Zr4Ti4CuAg3 (I4mm, tetragonal)
functional: HSE06
DOS near EF (about ±0.4 eV): 0.552 states/eV per atom

TiMo3SSe7 (Cm, monoclinic), pressure: 4 GPa
functional: mBEEF
DOS near EF (about ±0.4 eV): 0.295 states/eV per atom

RhAg7 (Fm-3m, cubic)
functional: LDA
DOS near EF (about ±0.4 eV): 0.461 states/eV per atom

IrMn (P4/mmm, tetragonal)
functional: PBEsol
DOS near EF (about ±0.4 eV): 0.984 states/eV per atom
maximum atom-resolved spin moment: 2.014 Bohr magnetons

VPt4 (C2/m)
functional: r²SCAN
DOS near EF (about ±0.4 eV): 1.094 states/eV per atom
maximum phonon frequency at Γ (simulation cell): 198.2 1/cm

Lu6Se5 (C2/m, monoclinic)
functional: r²SCAN
DOS near EF (about ±0.4 eV): 0.524 states/eV per atom

InSb (Cmcm, orthorhombic)
functional: WC
DOS near EF (about ±0.4 eV): 0.419 states/eV per atom

Pb3Ge12Si (R3m, rhombohedral)
functional: SCAN
DOS near EF (about ±0.4 eV): 0.111 states/eV per atom

ordered Ag4Al1.5Ga1.5 (Pm, monoclinic), Pm-ordered, unlike-pair fraction 58%
functional: BLYP
DOS near EF (about ±0.4 eV): 0.291 states/eV per atom

Zr4Ag3Pt5Sn4 (P-43m, cubic)
functional: r²SCAN
DOS near EF (about ±0.4 eV): 0.361 states/eV per atom

orthorhombic perovskite CaVO3
functional: HSEsol
DOS near EF (about ±0.4 eV): 0.278 states/eV per atom

MnCo2Ni9 (I4/mmm, tetragonal), I4/mmm-ordered, unlike-pair fraction 67%
functional: PBEsol
DOS near EF (about ±0.4 eV): 1.222 states/eV per atom
near-EF spin polarization: -55.91 %
VRH shear modulus G: 111.3 GPa
polycrystalline Young's modulus (Hill): 286.4 GPa
maximum phonon frequency at Γ (simulation cell): 306.4 1/cm
maximum atom-resolved spin moment: 3.159 Bohr magnetons

ordered W0.5Mo0.5VSe4 (Cm, monoclinic)
functional: r²SCAN+D3(BJ)
DOS near EF (about ±0.4 eV): 0.370 states/eV per atom

NbVS2Se2 (P-3m1, trigonal), spin polarization neglected
functional: LDA (VWN)
DOS near EF (about ±0.4 eV): 0.633 states/eV per atom

Ti5S4Se6 (Cm), Cm order with 47% unlike pairs
functional: TM
DOS near EF (about ±0.4 eV): 0.298 states/eV per atom

La6SbBi5 (C2/m, monoclinic)
functional: vdW-DF
DOS near EF (about ±0.4 eV): 0.192 states/eV per atom